Computed values

r2SCAN meta-GGA gives the (10-10) surface of PbZnSSe in P6_3mc, #186 (film thickness 6.8 Å) a VBM depth below vacuum of 5.59 eV. DFT (PBEsol) gives the (110) surface of SrCaSbI in P4/mmm, #123 (film thickness 9.9 Å) an electron affinity χ of 3.14 eV. DFT (PBEsol) gives V(Al)[0] (site 2 of 2) in MgAl3B8 in P6/mmm, #191 (48-site supercell) a mean density of states in a window of roughly ±0.4 eV centred on EF of 0.114 states/eV per atom. DFT (PBEsol) predicts that the (100) surface of Zn3SeTe2 in Imm2, #44 (film thickness 6.3 Å) has a mean nearest-neighbour (NN) spacing of 2.469 angstrom, a slab thickness between the outermost nuclei of 4.620 angstrom and a separation of the closest pair of atoms of 2.384 angstrom.